Simulation summary

a-InGaZnO4 obtained at a quenching rate of 3 K ps⁻¹, O atom (neighbours Ga at 1.87 Å (which has 4 O), In at 2.17 Å (5 O), In at 2.20 Å (5 O), Zn at 2.36 Å (4 O)), defect-free quenched configuration #3 by HSE06 ΔSCF on r2SCAN geometries (remark: not checked against measurements; a learned potential made the glass) -> O 1s BE shift vs. mean O BE of the defect-free film -0.15 eV